the gas-phase dissociative electron attachment e⁻ + HfCl3(dmp) → HfCl3⁻ + dmp (dmp: 3-dimethylaminopropyl) was studied in B2GP-PLYP-D3(BJ)//ωB97X-D3(BJ) (remark: not checked against measurements), where its thermodynamic threshold energy at 0 K equals 2.96 eV.
the gas-phase dissociative electron attachment e⁻ + InMe(OH)2 → In(OH)2 + CH3⁻ was studied in B2GP-PLYP-D3(BJ)//ωB97X-D3(BJ) (remark: not checked against measurements), where its thermodynamic threshold energy at 0 K equals 2.64 eV.
Within B2GP-PLYP-D3(BJ)//ωB97X-D3(BJ), the gas-phase ion-pair formation e⁻ + Fe(dmbd)(CO)2 → Fe(dmbd)(CO)⁻ + CO⁺ + e⁻ (dmbd: 2,3-dimethylbutadiene) (remark: not checked against measurements; a ground state's spin is unsure; spin-contaminated) is found to have a thermodynamic threshold energy at 0 K of 15.06 eV.
the gas-phase dissociative ionization e⁻ + Rh(NH2)(chd) → Rh(chd)⁺ + NH2 + 2 e⁻ (chd: 1,3-cyclohexadiene) was studied in PBE0-D3(BJ)//ωB97X-D3(BJ) (remark: not checked against measurements), where its thermodynamic threshold energy at 0 K equals 9.27 eV.
the gas-phase dissociative electron attachment e⁻ + WO2Me2 → WO2Me + CH3⁻ was studied in PBE0-D3(BJ)//ωB97X-D3(BJ) (remark: not checked against measurements), where its thermodynamic threshold energy at 0 K equals 3.59 eV.
Within B2GP-PLYP-D3(BJ)//ωB97X-D3(BJ), the gas-phase dissociative electron attachment e⁻ + TaCl5(thf) → TaCl5⁻ + THF (thf: tetrahydrofuran) (remark: not checked against measurements) is found to have a thermodynamic threshold energy at 0 K of -1.23 eV.
Within CCSD(T)//ωB97X-D3(BJ), the gas-phase dissociative ionization e⁻ + SeH(NMe2) → SeH⁺ + NMe2 + 2 e⁻ (remark: not checked against measurements) is found to have a thermodynamic threshold energy at 0 K of 11.80 eV.
the gas-phase dissociative electron attachment e⁻ + AlMe(SH) → AlMe + SH⁻ was studied in ωB97M-V//ωB97X-D3(BJ) (remark: not checked against measurements), where its thermodynamic threshold energy at 0 K equals 0.17 eV.
the gas-phase ion-pair formation e⁻ + ZnMe(OtBu) → ZnMe⁻ + OtBu⁺ (rearranged) + e⁻ was studied in r2SCAN-D4//ωB97X-D3(BJ) (remark: not checked against measurements), where its thermodynamic threshold energy at 0 K equals 8.88 eV.
the gas-phase dissociative ionization e⁻ + AlMe(iBu) → AlMe + iBu⁺ (rearranged) + 2 e⁻ was studied in CCSD(T)//ωB97X-D3(BJ) (remark: not checked against measurements), where its thermodynamic threshold energy at 0 K equals 8.25 eV.
Within ωB97M-V//ωB97X-D3(BJ), the gas-phase dissociative electron attachment e⁻ + nPrCOOH → CH3CH2CH2CO + OH⁻ (parent molecule: butyric acid) (remark: not checked against measurements) is found to have a thermodynamic threshold energy at 0 K of 2.95 eV.
the gas-phase dissociative ionization e⁻ + TaO(OMe)2 → Ta(OMe)2 + O⁺ + 2 e⁻ was studied in r2SCAN-D4//ωB97X-D3(BJ) (remark: not checked against measurements; a ground state's spin is unsure), where its thermodynamic threshold energy at 0 K equals 21.63 eV.
the dissociative attachment process e + SiF2(OH) → F + SiF(OH)⁻ in the gas phase was studied in B2GP-PLYP-D3(BJ)//ωB97X-D3(BJ) (remark: not checked against measurements), where its thermodynamic threshold energy at 0 K equals 4.62 eV.
Within r2SCAN-D4//ωB97X-D3(BJ), the gas-phase dissociative ionization e⁻ + GaMe(nPr) → GaMe⁺ + nPr + 2 e⁻ (remark: not checked against measurements) is found to have a thermodynamic threshold energy at 0 K of 8.95 eV.
Within r2SCAN-D4//ωB97X-D3(BJ), the gas-phase dissociative ionization e⁻ + BCl2(SMe) → BCl(SMe)⁺ + Cl + 2 e⁻ (remark: not checked against measurements) is found to have a thermodynamic threshold energy at 0 K of 11.91 eV.
dissociative electron attachment to gas-phase Ge(SH) giving Ge⁻ + SH was studied in r2SCAN-D4//ωB97X-D3(BJ) (remark: not checked against measurements), where its thermodynamic threshold energy at 0 K equals 2.00 eV.
Within r2SCAN-D4//ωB97X-D3(BJ), the gas-phase dissociative ionization e⁻ + tBuOH → tBu + OH⁺ + 2 e⁻ (parent molecule: tert-butanol) is found to have a thermodynamic threshold energy at 0 K of 16.71 eV.
the gas-phase dissociative ionization e⁻ + GeMe(OMe)3 → Ge(OMe)3⁺ + CH3 + 2 e⁻ was studied in PBE0-D3(BJ)//ωB97X-D3(BJ) (remark: not checked against measurements), where its thermodynamic threshold energy at 0 K equals 10.45 eV.
Within ωB97M-V//ωB97X-D3(BJ), the polar dissociation of an isolated CoI(CO) molecule to CoI⁻ and CO⁺ by electron impact (remark: not checked against measurements; a ground state's spin is unsure) is found to have a thermodynamic threshold energy at 0 K of 14.31 eV.
Within ωB97M-V//ωB97X-D3(BJ), the gas-phase dissociative ionization e⁻ + PHBr → PBr⁺ + H + 2 e⁻ (remark: not checked against measurements) is found to have a thermodynamic threshold energy at 0 K of 11.95 eV.
the electron-induced dipolar dissociation of gaseous WH2Cl4 into Cl⁻ and WH2Cl3⁺ was studied in PBE0-D3(BJ)//ωB97X-D3(BJ) (remark: not checked against measurements), where its thermodynamic threshold energy at 0 K equals 7.41 eV.
dissociative electron ionisation of an isolated ZrF4(AsH3) molecule into ZrF3(AsH3)⁺, atomic fluorine and 2 outgoing electrons was studied in ωB97M-V//ωB97X-D3(BJ) (remark: not checked against measurements), where its thermodynamic threshold energy at 0 K equals 12.97 eV.
Within PBE0-D3(BJ)//ωB97X-D3(BJ), the gas-phase dissociative ionization e⁻ + GeOBr → GeO + Br⁺ + 2 e⁻ (remark: not checked against measurements) is found to have a thermodynamic threshold energy at 0 K of 12.87 eV.
Within r2SCAN-D4//ωB97X-D3(BJ), the gas-phase dissociative electron attachment e⁻ + SeCl2 → SeCl + Cl⁻ (remark: not checked against measurements) is found to have a thermodynamic threshold energy at 0 K of -1.06 eV.